Task: estimate the r2SCAN+rVV10 with PBEsol's Born charges and ε∞ result for Er/Ta co-substituted rutile TiO₂ (1 Er and 1 Ta per 16 f.u., each replacing one Ti) (stress-free monoclinic cell (Cm), most stable ordering examined, axes of the rutile prototype with a ≤ b, constant-strain values for one domain at 0 K) (remark: this method missed its lab check; the rutile cell can't hold a distortion that may lower it; a very soft mode makes the permittivity uncertain along one axis; functionals disagree on how polar it is; the cell is polar, so this may be a frozen ferroelectric's response; undoped rutile TiO2 comes out much too soft).
Answer: directionally averaged static relative permittivity ε_r 418, ε_a(0) 448, total (electronic + ionic) dielectric constant along b 448 and static ε_r along c 357

Task: estimate the r2SCAN result for HfO₂ with the monoclinic P21/c structure and dual cation substitution by Mg (3.12%) and Ta (6.25%) (zero pressure, one Hf₂₉Ta₂MgO₆₄ SQS).
Answer: mean static relative permittivity at constant strain 18.2, minimum principal value of the static relative permittivity tensor at fixed strain 14.9, intermediate principal low-frequency dielectric constant at constant strain, ionic plus electronic 18.9 and maximum principal value of the clamped static dielectric tensor (constant strain) 20.7

Task: estimate the r2SCAN+rVV10 result for scandium and chlorine co-doped monoclinic Hf₀.₅Zr₀.₅O₂ (P21/c) with cation-site and anion-site dopant fractions of 6.25% and 3.12% respectively (zero pressure, one Hf₁₅Zr₁₅Sc₂O₆₂Cl₂ SQS).
Answer: mean static relative permittivity at constant strain 19.1, minimum principal value of the static relative permittivity tensor at fixed strain 16.0, intermediate principal low-frequency dielectric constant at constant strain, ionic plus electronic 20.1 and maximum principal value of the clamped static dielectric tensor (constant strain) 21.2

Q: What does r2SCAN+rVV10 give for tetragonal (P42/nmc) Hf₀.₅Zr₀.₅O₂ co-doped with 9.38 at.% Sc and 9.38 at.% P (cation basis) (zero pressure, one Hf₁₃Zr₁₃Sc₃P₃O₆₄ SQS) (remark: this method missed its lab check; the tetragonal cell is distorted, and is tetragonal only on average; the cell is held, and may deform if free)?
A: The mean static relative permittivity at constant strain is 32.0, the minimum principal value of the static relative permittivity tensor at fixed strain is 22.0, the intermediate principal low-frequency dielectric constant at constant strain, ionic plus electronic is 30.2 and the maximum principal value of the clamped static dielectric tensor (constant strain) is 43.9.

Task: estimate the PBEsol result for t-Hf₀.₅Zr₀.₅O₂:Tb (P42/nmc) with 18.8% Tb on the cation sublattice and 4.69% charge-compensating V_O on the O sublattice (zero pressure, one Hf₁₃Zr₁₃Tb₆O₆₁ SQS) (remark: the same calculation in r2SCAN+rVV10 missed its lab check; the tetragonal cell is distorted, and is tetragonal only on average; nearer to cubic than to tetragonal).
Answer: mean static relative permittivity at constant strain 31.1, minimum principal value of the static relative permittivity tensor at fixed strain 28.0, intermediate principal low-frequency dielectric constant at constant strain, ionic plus electronic 28.9 and maximum principal value of the clamped static dielectric tensor (constant strain) 36.2

Task: estimate the LDA result for 8-formula-unit perovskite SrHfO₃ supercell with 1 Bi_Sr and 1 K_Sr (stress-free Pm cell, most stable ordering found, pseudocubic frame with a ≤ b ≤ c, single-domain state at 0 K, strain held fixed) (remark: the same calculation in r2SCAN+rVV10 missed its lab check; the cell is polar, so this may be a frozen ferroelectric's response).
Answer: directionally averaged static relative permittivity ε_r 37.8, ε_a(0) 42.9, total (electronic + ionic) dielectric constant along b 37.3 and static ε_r along c 33.1

Task: estimate the HSE06 result for O-deficient, Ag-doped monoclinic HfO₂ (P21/c), 6.25% of cation sites holding Ag and 4.69% of O sites empty for charge neutrality (zero pressure, one Hf₃₀Ag₂O₆₁ SQS).
Answer: mean static relative permittivity at constant strain 16.5, minimum principal value of the static relative permittivity tensor at fixed strain 14.5, intermediate principal low-frequency dielectric constant at constant strain, ionic plus electronic 17.2 and maximum principal value of the clamped static dielectric tensor (constant strain) 17.8

Q: What does PBEsol give for Hf₀.₅Zr₀.₅O₂ with the monoclinic P21/c structure and dual cation substitution by La (3.12%) and P (3.12%) (zero pressure, one Hf₁₅Zr₁₅LaPO₆₄ SQS)?
A: The mean static relative permittivity at constant strain is 20.2, the minimum principal value of the static relative permittivity tensor at fixed strain is 17.0, the intermediate principal low-frequency dielectric constant at constant strain, ionic plus electronic is 21.0 and the maximum principal value of the clamped static dielectric tensor (constant strain) is 22.5.

Task: estimate the r2SCAN result for tetragonal (P42/nmc) HfO2 with Ba on 6.25% of the cation sites and Nb on 12.5% of the cation sites (stress-free, one quasi-random Hf26Nb4Ba2O64 cell) (remark: the same calculation in r2SCAN+rVV10 missed its lab check; the tetragonal cell is distorted, and is tetragonal only on average; the cell is held, and may deform if free).
Answer: mean static relative permittivity at constant strain 28.4, minimum principal value of the static relative permittivity tensor at fixed strain 17.5, intermediate principal low-frequency dielectric constant at constant strain, ionic plus electronic 26.3 and maximum principal value of the clamped static dielectric tensor (constant strain) 41.6

Task: estimate the PBEsol result for anatase TiO2 with 2 Y for Ti and 1 O vacancy in 24 formula units (lowest arrangement found, stress-free, space group Pm, the ideal anatase cell's axes a ≤ b, single domain at 0 K and fixed strain) (remark: the same calculation in r2SCAN+rVV10 missed its lab check; functionals disagree over twofold along one direction; the cell is polar, so this may be a frozen ferroelectric's response).
Answer: directionally averaged static relative permittivity ε_r 48.2, ε_a(0) 58.7, total (electronic + ionic) dielectric constant along b 58.8 and static ε_r along c 27.0